Simulation summary

We ran DFT-r2SCAN on MgRuP (P-62m) and found that its unscreened plasma energy of free electrons is 3.05 eV, its least unscreened plasma energy over polarisations is 1.83 eV, its lowest plasmon is 19.96 eV, its sunlight absorbed by an opaque piece is 48 %, its daylight through a 10 nm film is 28 % and its width of hyperbolic range is 0.19 eV.